Within r2SCAN+rVV10, tetragonal Na2TlVSe4 (I-42m, #121) is found to have a volume of 25.7 Å3/atom.
monoclinic TcO(SeO4)·H2O (C2, #5) was studied in DFT-r2SCAN, where its volume equals 12.3 Å3/atom.
hexagonal Ni7B3 (P6_3mc, #186) was studied in DFT-PBEsol, where its volume equals 8.9 Å3/atom.
AuScF6 (P-1) was studied in r2SCAN+rVV10, where its volume equals 18.4 Å3/atom.